Calculated properties

Within r²SCAN ΔSCF on r²SCAN+rVV10 geometries, a surface W atom (bonded to 10 W, and to S of the adsorbate; level with the adsorbate-free surface's top heavy atom; one of 2 alike) beside intact adsorbed BuSH on W(110) (clean surface) (adsorbate coverage of 0.88 per nm²) (remark: its lab check passed, but had no case like this; at best metastable, as a reacted form is lower) is found to have a W 4f7/2 BE (vs. EF, one-point calibration to experiment) of 31.16 eV, a W 4f7/2 binding energy shift relative to the substrate peak of -0.23 eV, a ΔBE_initial(W 4f7/2) vs. substrate peak of -0.10 eV and a final-state contribution to the W 4f7/2 core-level shift relative to the substrate peak of -0.13 eV.